First-principles data

We ran TASK on an O vacancy with 2 H atoms added near the interface between amorphous Al2O3 and β-Ga2O3(-201) (3.1 Å into the a-Al2O3 from interface 1) (remark: one site in one model; one charge is only metastable; its depth differs with its charge; the same calculation in HSE06 missed its lab check) and found that its transition level above valence band of β-Ga2O3 (+3/+2) is -0.48 eV.
We ran hybrid DFT (HSE06) on a pair made of a C-for-O substitution and a Lu-for-Hf substitution in monoclinic hafnia in P21/c, monoclinic (charge 0, spin 1/2, on the O site with 3 Hf at a mean 2.08 Å, about C1 symmetry, nucleus: C with 1 O at 1.47 Å and 2 Hf at 2.14 to 2.22 Å, part of the defect and with the most spin) and found that its principal ¹³C hyperfine value (smallest in size) is 14.1 MHz, its principal ¹³C hyperfine value (middle in size) is 20.3 MHz, its principal ¹³C hyperfine value (largest in size) is 211 MHz and its core-polarization part of the isotropic ¹³C hyperfine coupling is -73.2 MHz.
We ran RPBE on a single Sb adatom on bare cubic TaN(100), distorted (remark: not checked against measurements; a soft, vacancy-free slab, unlike the real crystal) and found that its adsorption energy from the free atom (negative if bound) is -2.323 eV.
We ran G0W0 from r2SCAN + r2SCAN relaxation energies on a Cd-for-Al substitution in GaAl3P4 in P-43m, cubic (alloy with ordered site occupancies) (remark: not converged with the cell's size; not checked against measurements) and found that its transition level above valence band (0/-1) is 0.28 eV.
We ran DFT (PBEsol) on the band of the antisymmetric Si-N stretch of NH2 bonded to two Si (mixed with the bend of NH bonded to two Si; 2 modes per cell) at the reacting site after the step N-MoF5* + N2H4 → N-MoF4(NHNH2)* + HF (earlier: MoF6 binds at N-H and loses F as HF; one surface proton had also moved) on NH2/NH-terminated β-Si3N4(0001) (6.0 NH2 nm⁻², 6.0 NH nm⁻²) (slab model with a cell area of 1.5 nm²) (remark: the product may have lower forms) and found that its mean length of the stretching bonds is 1.821 Å.
We ran HSE06 ΔSCF on an O atom (bonded to 3 Al at 1.74 to 1.85 Å; 4.5 Å from the defect's centre; 5.3 Å into the amorphous Al2O3 from the interface) at an O vacancy (charge 0; 3.7 Å into the amorphous Al2O3 from the interface) in a stack of amorphous Al2O3 on amorphous SiO2 (remark: atoms' shifts narrowly missed their lab check; one small model of the interface) and found that its core-level O 1s binding-energy shift (relative to the same atom without the defect) is -0.02 eV.
When a vanadium-for-Zr substitution in monoclinic zirconium dioxide (charge +2, spin 1/2, about C1 symmetry, nucleus: Zr with 7 O at 2.03 to 2.23 Å, 2.22 Å from the atom with the most spin) is calculated with DD-PBE0 on HSE06 geometries (remark: hardly checked against measurements for such a metal; a lower, rearranged state exists; the isotropic part lacks core polarization), the axial ⁹¹Zr hyperfine coupling b (A∥ = a + 2b) is -0.46 MHz.
When the loss of one H atom from adsorbed CHOH to the Si/Ti-terminated Ti5Si3(0001) surface, leaving HCO* and H* is calculated with RPBE//rev-vdW-DF2 (remark: the program warned about an electronic state), the activation barrier from the adsorbed reactant is 0.61 eV.
When a pair made of a Ga-for-Hf substitution and a La-for-Hf substitution in HZO in Pc, monoclinic (polar orthorhombic phase, Hf and Zr in alternate (001) planes, charge -1, spin 1/2, about C1 symmetry, nucleus: O with 1 Ga at 1.93 Å, 1 O at 2.09 Å, 1 Zr at 2.13 Å and 1 La at 2.44 Å, 2.09 Å from the atom with the most spin) is calculated with r2SCAN on HSE06 geometries (remark: this charge is never the stable one), the net spin on the atom (in its Voronoi cell) is 0.426 electrons.
We ran rev-vdW-DF2 on the band of the bend of SiH bonded to Ge and two Si (mixed with the bend of SiH bonded to three Si; 2 modes per cell) at the reacting site before the step H* + H* → H2(g) (at the two atoms of one dimer (Si-H and Si-H)) on otherwise clean Si0.75Ge0.25(001)-2×1 (slab model with a cell area of 2.4 nm²) (remark: not checked against measurements) and found that its infrared intensity (per cell, field normal to the surface) is 0.3 km/mol.
We ran r2SCAN+rVV10 on a gain peak (mostly the symmetric Si-H stretch of SiH2 bonded to Cl and O) in the infrared difference spectrum (after less before, reacting groups only, field normal to the surface, 20 cm-1 line width) of the step O-SiMe3* + SiH2Cl2 → O-SiH2Cl* + SiMe3Cl (earlier: SiMe3(NMe2) binds at O-H and loses NMe2 as HNMe2) on α-cristobalite SiO2(101) slab bearing 4.9 single silanols (≡Si-OH) per square nanometer of surface (slab model with a cell area of 1.6 nm²) (remark: such values missed their lab check in r2SCAN+rVV10; the product may have lower forms) and found that its harmonic wavenumber is 2265 cm-1.
When the pre-reactive complex of the gas-phase protonolysis reaction RuOF4 + CH3CH(CH3)OH -> RuO(CH3CH(CH3)O)F3 + HF (spin singlet) is calculated with PW6B95-D3(BJ)//ωB97X-D3(BJ) (remark: not checked against measurements), the enthalpy at 298 K relative to the separated reactants is -61.7 kJ/mol.
We ran DFT (r2SCAN) on an O atom (bonded to 2 Ga and 1 Zn; 2.62 Å from the defect) at interstitial H (charge -1; as H on metal; nearest metals Zn at 1.6 Å, Zn at 1.7 Å, Zn at 2.8 Å, Zn at 2.8 Å and Ga at 2.9 Å) in non-crystalline In–Ga–Zn oxide with [In]:[Ga]:[Zn] = 1:3:6 (remark: not checked against measurements; a learned potential made the glass; usually not the lowest form at this charge; includes a lasting rearrangement of the glass; without the cell's charged background, about 0.2 eV higher per unit of positive charge; with the core hole its sign may differ) and found that its initial-state O 1s binding-energy shift (relative to its element's mean in the defect-free film) is 0.14 eV and its initial-state O 1s binding-energy shift (relative to the same atom without the defect) is -0.27 eV.
When aqueous silicon–hydrogen bond oxidation in the SiH(SiH3)F–H cluster model of Si with HO2⁻ as the oxidant (with 3 extra water molecules treated explicitly, 1 mol L⁻¹ etchant, oxidation via a multistep mechanism) is calculated with LC-ωPBE-D3(BJ)/SMD//B3LYP-D4 (remark: this method missed its lab check; the change with temperature is unreliable), the log10 of the Eyring rate per bond in s⁻¹ (80 °C, 1 mol/L of etchant) is -0.6.
When an ordered monolayer of the phosphonic acid C10H6F17O3P (R-PO(OH)2 → RPO3H* + ½ H2, R = 1H,1H,2H,2H-perfluorodecyl) on pristine Ir(111) (surface density 2.62 molecules per nm², 1 in each cell) is calculated with optB88-vdW on rev-vdW-DF2 geometries (remark: not checked against measurements; a thicker slab probably binds a little more strongly), the reaction energy per molecule (from the uncoated surface and the gas, negative if favourable) is -2.19 eV.
When interstitial H in amorphous Sn-Zn oxide (Sn:Zn = 1:2) (charge 0, with H bonded to Zn at 1.73 Å, Zn at 1.73 Å, and 2.40 Å from the nearest O) is calculated with DFT (r2SCAN) (remark: a learned potential made the glass), the Bader charge of H is -0.21 e.
When NiCl adsorbed on the Si-terminated NiSi2(111) surface precovered with 15.6 Si atoms/nm² (periodic surface cell of 1.15 square nanometres) is calculated with r2SCAN+rVV10//rev-vdW-DF2 (remark: the same calculation in rev-vdW-DF2 missed its lab check on clean surfaces; an adsorbed state may be short-lived), the formation energy (against Ni(s), HCl(g) and H2(g)) is -1.00 eV and the change in adsorption energy from the clean surface (positive if weaker) is 0.41 eV.
When H2O adsorbed at Ru(0001) with 3.1 nm⁻² of pre-adsorbed Me-amd (1.59 nm² cell, Me-amd: N,N'-dimethylacetamidinate) is calculated with RPBE//rev-vdW-DF2 (remark: the same calculation in rev-vdW-DF2 missed its lab check on clean surfaces; the clean surface's cell may differ in width), the change in adsorption energy from the clean surface (positive if weaker) is 0.24 eV.
When Si_C at a 60-degree perfect dislocation in carbon in Fd-3m, cubic (Burgers vector 1/2⟨110⟩, line along ⟨110⟩, glide plane (111), core structure: glide set, with a 5/7 ring and its core atoms paired along the line, one defect per 10.1 Å of line) is calculated with DFT (r2SCAN), the distance from Si to its nearest atom (in the bulk, charge 0) is 1.72 Å, the Löwdin charge of Si (in the bulk, charge 0) is 1.27 e and the relaxation volume (in the bulk, charge 0) is 9.0 Å³.
When a pair made of a Be-for-Ga substitution and a Hf-for-Ga substitution in monoclinic gallium(III) oxide (0 charge state, on two gallium sites, the first with 6 oxygen neighbors at 1.94–2.08 Å, the second with 4 at 1.84–1.87 Å) is calculated with DFT (r2SCAN) (remark: such values missed their lab check, which had only other elements), the initial-state Ga 2p binding-energy shift from the perfect crystal (one atom 2.7 Å from the defect's centre, the lower in value of 2 sorts there) is 0.06 eV, the initial-state Ga 2p binding-energy shift from the perfect crystal (one atom 2.7 Å from the defect's centre, the higher in value of 2 sorts there) is 0.16 eV, the initial-state Ga 2p binding-energy shift from the perfect crystal (one atom 3.9 Å from the defect's centre, the lower in value of 2 sorts there) is -0.15 eV, the initial-state Ga 2p binding-energy shift from the perfect crystal (one atom 3.9 Å from the defect's centre, the higher in value of 2 sorts there) is 0.17 eV, the initial-state Ga 2p binding-energy shift from the perfect crystal (one atom 4.1 Å from the defect's centre) is -0.11 eV and the initial-state Ga 2p binding-energy shift from the perfect crystal (mean over 2 atoms 4.2 Å from the defect's centre) is 0.16 eV.
When an O atom (neighbours Zn at 2.08 Å (which has 4 O), In at 2.08 Å (5 O), In at 2.15 Å (4 O), In at 2.25 Å (5 O); 3.57 Å from the defect) at an O vacancy holding one H (charge 0; as H on metal; the missing O was bonded to 1 In and 3 Zn; nearest metals Zn at 1.9 Å, Zn at 2.2 Å, Zn at 2.2 Å, In at 2.7 Å and Zn at 3.1 Å) in amorphous indium-zinc oxide (1:5 In:Zn) is calculated with HSE06 on r2SCAN geometries (remark: not checked against measurements; a learned potential made the glass; it may ionize in a larger cell; this form is never the stable one in HSE06), the isotropic ¹⁷O hyperfine coupling is -64.7 MHz, the principal ¹⁷O hyperfine value (smallest in size) is -52.3 MHz, the principal ¹⁷O hyperfine value (middle in size) is -52.7 MHz and the principal ¹⁷O hyperfine value (largest in size) is -89.0 MHz.
When an O atom (bonded to 2 In, 1 Ga and 1 Zn; to 1 In, 1 Ga and 1 Zn without the defect; 3.43 Å from the defect) at an O vacancy (charge +2; the missing O was bonded to 2 Ga and 2 Zn; nearest metals Ga at 2.1 Å, Zn at 2.2 Å, Zn at 2.4 Å, Ga at 2.4 Å and Zn at 3.2 Å) in non-crystalline In–Ga–Zn oxide with [In]:[Ga]:[Zn] = 2:1:3 is calculated with DFT (r2SCAN) (remark: such values missed their lab check; a learned potential made the glass), the quadrupole coupling C_Q of ¹⁷O is 3.37 MHz and the field-gradient asymmetry η is 0.65.
We ran DFT (r2SCAN) on an ordered alloy with Au on 1 of 16 W sites in W in Im-3m (neutral W15Au cell of symmetry Pm-3m) (remark: good to about 1 Å³) and found that its volume change per Au atom (from the pure host) is 1.7 Å³.
When the transition state for the gas-phase protolysis reaction TiI4 + PH3 → Ti(PH2)I3 + HI (singlet reaction channel) is calculated with ωB97X-D3(BJ), the Ti-I distance (breaking bond) is 2.85 Å, the Ti-I Mayer bond order (breaking bond) is 0.58, the H-P distance (breaking bond) is 1.93 Å, the H-P Mayer bond order (breaking bond) is 0.25, the Ti-P distance (forming bond) is 2.49 Å and the Ti-P Mayer bond order (forming bond) is 0.93.